Computed values

| formula | space group | system | functional | remark | result |
|---|---|---|---|---|---|
| the reaction CO2* → CO* + O* on Ru(0001) precovered with 11.8 O per nm² | - | 1.02 nm² cell | r2SCAN+rVV10//rev-vdW-DF2 | the same calculation in rev-vdW-DF2 missed its lab check on clean surfaces' barriers | energy barrier for the surface reaction from the adsorbed initial state 1.30 eV; reverse barrier height, Eb,rev, from products at infinite separation on the surface 1.56 eV; ETS relative to the gas-phase reactant 1.01 eV |
| the reaction CH3CO* → CH2CO* + H* on Rh(111) | - | - | rev-vdW-DF2 | not checked against measurements | reaction energy with each species adsorbed separately 0.13 eV |
| cubic Ir | Fm-3m, No. 225 | unsupported (110) film with a thickness of 1.09 nm, made, 8 atomic planes, ordered array of 9.5 N adatoms per nm² on the upper surface | RPBE on rescaled r2SCAN geometries | - | Fermi-level DOS normalized per conductor atom 1.24 states/(eV atom) |
| amorphous In-Ga-Zn-O (In:Ga:Zn = 1:1:2) | - | O atom (neighbours Ga at 1.91 Å (which has 4 O), Zn at 1.93 Å (3 O), Zn at 2.01 Å (4 O); 3.32 Å from the defect) at an O vacancy (charge +1; the missing O was bonded to 1 In, 1 Ga and 2 Zn; nearest metals Zn at 1.7 Å, Zn at 2.0 Å, In at 2.3 Å, Ga at 2.9 Å and Ga at 3.7 Å) | r²SCAN | not checked against measurements; a learned potential made the glass; this form is never the stable one in HSE06 | isotropic component of the ¹⁷O hyperfine tensor -30.0 MHz; smallest-magnitude ¹⁷O A-tensor principal component -21.4 MHz; principal value of A(¹⁷O) with the second-largest magnitude -21.7 MHz; ¹⁷O hyperfine tensor eigenvalue of greatest magnitude -46.9 MHz |
| hexagonal GaN | P63mc, No. 186 | T2 (I3) stacking fault on (0001) | LDA on r2SCAN geometries | - | fault-induced potential step ΔV (electron potential energy), crossing towards the cation face -0.173 eV |
| gas-phase dissociative ionization e⁻ + Hacnac → CH3NHC(CH3)CHCO + CH3⁺ + 2 e⁻ | - | parent molecule: 4-methylamino-3-penten-2-one | CCSD(T)//ωB97X-D3(BJ) | - | 0 K thermochemical threshold energy 13.46 eV |
| bixbyite In2O3 | Ia-3, No. 206 | In vacancy, charge 0, spin 1/2, on the In site with 6 O at a mean 2.19 Å, about C2 symmetry, nucleus: In with 6 O at 2.13 to 2.47 Å, 2.47 Å from the atom with the most spin, mean of 2 alike | HSE | - | indium-115 quadrupole coupling constant eQV_zz/h 217 MHz; asymmetry parameter of the electric-field-gradient (EFG) tensor 0.37; site spin magnetisation (Voronoi-cell integration) -0.001 electrons; s-orbital spin population in the atom's PAW sphere -0.001 electrons; atomic p spin population ρp (PAW sphere) -0.001 electrons; d contribution to the site's PAW-sphere spin magnetisation 0.001 electrons |
| free-standing HfO2 slab (parent phase: cubic Fm-3m, orientation: (111), cation layers: 2) | - | clean surface | HSE06 on r2SCAN+rVV10 geometries | not checked against measurements; the k-mesh can miss a band edge | electron affinity from the bulk CBM, averaged over both surfaces 2.33 eV |
| B-Ta2O5 | C2/c | interstitial Mo | r2SCAN with HSE06 band edges | a lower state may be missing; less sure for a partly filled d or f shell; the host's gap is unsure | E(+1/0) - E_VBM 3.63 eV; donor ionization energy (+1/0) 1.11 eV |
| gas-phase ion-pair formation e⁻ + Ta(NtBu)(NMe2)2 → Ta(NMe2)2⁺ + NtBu⁻ + e⁻ | - | - | r2SCAN-D4//ωB97X-D3(BJ) | not checked against measurements; a ground state's spin is unsure | 0 K thermochemical threshold energy 11.17 eV |
| gaseous TaF5(PMe3) | - | - | PBE0-D3(BJ) | - | shortest center-to-ligand Ta-F distance 1.863 Å; longest tantalum-fluorine distance from centre to ligand 1.885 Å; r(Ta-P) between the central atom and the ligand 2.705 Å; intrinsic atomic orbital charge on the central Ta 2.10 e; net Bader charge on the Ta center 3.19 e |
| interstitial H2 in a-InGaZnO with In:Ga:Zn = 1:3:2 | - | mean of void-adjacent sites | HISS | a learned potential made the glass; not checked against measurements | smallest single-jump activation barrier for converting H2 into one metal-coordinated H and one OH (q = 0) 0.95 eV; minimum energy barrier for one H2 hop to another site at charge 0 0.93 eV |
| gas-phase dissociative electron attachment e⁻ + GeMeF3 → GeMeF2⁻ + F | - | - | r2SCAN-D4//ωB97X-D3(BJ) | not checked against measurements | 0 K thermochemical threshold energy 3.07 eV |
| α-quartz SiO2 | - | O-site C, charge 0, spin 1, about C1 symmetry, nucleus: O with 2 Si at 1.61 to 1.62 Å, 2.73 Å from the atom with the most spin | HSE | - | atomic p spin population ρp (PAW sphere) 0.022 electrons |
| Si-centred dangling bond with O₂Si back-bonds near the interface of SiO2 on Si(001), model #2 | - | 0.9 Å into the amorphous SiO2 from interface 1, total charge 0, reaction: Si-H → H in one of that atom's back bonds | HISS | one path at one site in one model; the bonds that change differ from those named; the same calculation in HSE06 missed its lab check | reaction energy, ΔE 1.29 eV |
| amorphous In-Ga-Zn oxide (In:Ga:Zn = 3:1:2) | - | O atom (neighbours Ga at 1.91 Å (which has 4 O), Zn at 2.05 Å (4 O), Zn at 2.09 Å (4 O), In at 2.22 Å (4 O); 3.13 Å from the defect) at an O vacancy (charge +1; the missing O was bonded to 2 In and 1 Ga; nearest metals Ga at 1.7 Å, In at 2.1 Å, In at 2.4 Å, Ga at 3.4 Å and Zn at 3.5 Å) | r²SCAN | a learned potential made the glass; this form is never the stable one in HSE06 | s-orbital spin population in the atom's PAW sphere 0.005 electrons; p-electron spin moment of the atom within its PAW sphere 0.041 electrons |
| amorphous HfO2 on amorphous InGaZn4O7 | - | model's 2 O atoms bonded to two Ga and two Zn in the amorphous InGaZn4O7 in a stack | PBEsol on HSE06 geometries | atoms' shifts narrowly missed their lab check; one small model of the interface | mean initial-state O 1s BE shift vs. the mean line inside the a-InGaZn4O7 0.60 eV; minimum O 1s binding-energy shift in the initial-state approximation, referenced to the mean line inside the amorphous InGaZn4O7 layer 0.33 eV; max initial-state ΔEB(O 1s) relative to the average EB inside the amorphous InGaZn4O7 0.88 eV |
| gas-phase reaction Sn(iPr)Cl3 → SnCl3 + iPr | - | - | a collision-limit estimate on PBE0-D3(BJ) | not checked against measurements | log10 of an upper bound on the high-pressure rate constant in s⁻¹ at 200 °C -7.5; log10 of an upper bound on the high-pressure rate constant in s⁻¹ at 300 °C -2.7; log10 of an upper bound on the high-pressure rate constant in s⁻¹ at 400 °C 0.7 |
| gas-phase dissociative electron attachment e⁻ + GeCl3(NEt2) → GeCl3⁻ + NEt2 | - | - | PBE0-D3(BJ)//ωB97X-D3(BJ) | not checked against measurements | 0 K thermochemical threshold energy -0.86 eV |
| two-atom system of uncharged S and Ba in free space | - | lowest-lying state found, unrestricted orbitals | scalar-relativistic r2SCAN | - | ⟨S²⟩(R = 0.25 Å) 6.00; ⟨S²⟩(R = 0.3 Å) 2.65; ⟨S²⟩(R = 0.35 Å) 0.00; ⟨S²⟩(R = 0.4 Å) 0.00; ⟨S²⟩(R = 0.45 Å) 0.00; ⟨S²⟩(R = 0.5 Å) 2.01 |
| orthorhombic ScSi | Cmcm, No. 63 | vacancy-mediated Sc self-diffusion jump, hop length 3.31 Å, hop vector (0, 0.28, -0.5) in units of the lattice vectors a, b, c | r²SCAN | not checked against measurements | energy barrier Eb 2.91 eV |
| electron-induced dipolar dissociation of gaseous YBr2(NH2) into Br⁻ and YBr(NH2)⁺ | - | - | ωB97M-V//ωB97X-D3(BJ) | not checked against measurements | 0 K thermochemical threshold energy 7.47 eV |
| the gas-phase dissociative electron attachment e⁻ + MoF4 → MoF3 + F⁻ | - | - | B2GP-PLYP-D3(BJ)//ωB97X-D3(BJ) | not checked against measurements | 0 K thermochemical threshold energy 1.16 eV |
| extra Sb atom in OSG (SiCOH) in which one quarter of the bridges are CH2 | - | charge q = +2, EF − E_VBM = Eg/2, mean of the per-cell minimum-energy sites | PBEsol on r2SCAN geometries | not checked against measurements; the glass is a bond-switching model | solution energy with respect to elemental bulk Sb 5.80 eV; solution energy referenced to the isolated Sb atom 2.70 eV |
| I41/amd TiO2 (anatase) as a freestanding (112) slab 6 cation layers thick | - | clean film held at -2% biaxial lattice strain | one-shot HSE06 on r2SCAN+rVV10 orbitals and geometries | this method missed its lab check; the k-mesh can miss a band edge | ionisation energy from the bulk band edge (mean of both faces) 8.84 eV |
| a single Cu adatom at a B step (with a triangular microfacet), with Ta in every second site of its edge, of Cu(111) | - | - | transition-state theory on RPBE with r2SCAN+rVV10's prefactor | the same calculation in r2SCAN+rVV10 missed its lab check on barriers; the adatom is metastable, as it's lower once it enters or rearranges the surface; the added element's arrangement is assumed; the prefactor is assumed, and may be tenfold off | kex,down per path (T = 25 °C) 8.5e+10 s⁻¹ |
| RhOF → RhO + F (gas phase) | - | - | CCSD(T)//ωB97X-D3(BJ) | not checked against measurements; some of this molecule's thresholds have a large triples correction | dissociation energy at 0 K 4.13 eV |
| gaseous AlH(NHMe)⁺ | - | singlet, cation of: hydrido(methylamido)aluminium | ωB97X-D3(BJ) | - | charge on the Al atom from Hirshfeld population analysis (HPA) 1.00 e; Hirshfeld charge on the terminal H atom bonded to the central Al -0.04 e; Hirshfeld charge on the methylamido ligand 0.03 e |
| the gas-phase dissociation In(NEtMe)3 → In(NEtMe)2 + NEtMe | - | - | r2SCAN-D4//ωB97X-D3(BJ) | not checked against measurements | dissociation energy at 0 K 1.91 eV |
| amorphous gallium-zinc oxide (1:2 Ga:Zn) | - | O atom (bonded to 3 Zn; to 4 Zn without the defect; 2.11 Å from the defect) at interstitial H (charge -1; as H on metal; nearest metals Ga at 1.5 Å, Zn at 2.2 Å, Zn at 2.3 Å, Zn at 2.9 Å and Zn at 3.4 Å) | r²SCAN | not checked against measurements; a learned potential made the glass; usually not the lowest form at this charge; without the cell's charged background, about 0.2 eV higher per unit of positive charge; with the core hole its sign may differ | O 1s binding energy shift without final-state effects, relative to the O average in the defect-free film -0.92 eV; O 1s binding energy shift in the initial-state approximation, relative to the same atom without the defect -1.02 eV |
| amorphous In-Ga-Zn-O (In:Ga:Zn = 2:1:3) | - | Ga atom (bonded to 5 O; to 4 O without the defect; 3.12 Å from the defect) at an O vacancy holding one H (charge +1; as H on metal; the missing O was bonded to 1 In and 2 Zn; nearest metals Zn at 2.0 Å, Zn at 2.2 Å, In at 2.5 Å, Zn at 3.0 Å and In at 3.1 Å) | LAK on r2SCAN geometries | such values missed their lab check; a learned potential made the glass | NQCC C_Q for Ga-71 13.9 MHz |
| first transition state in the aqueous cleavage of the Si-H bond of Si(GeH3)2(SiH3)-H (a cluster model of SiGe) by HF | - | 3 further explicit waters, etchant at 1 mol/L, associative path; at this point: Si-F forms and 2 H transfers | B3LYP-D4/C-PCM | - | Si-H bond distance (bond to the leaving group) 1.488 Å; magnitude of the imaginary frequency ν‡ 385 1/cm; forming Si–F bond distance 1.926 Å; ∠(forming bond, bond to LG) 86 deg |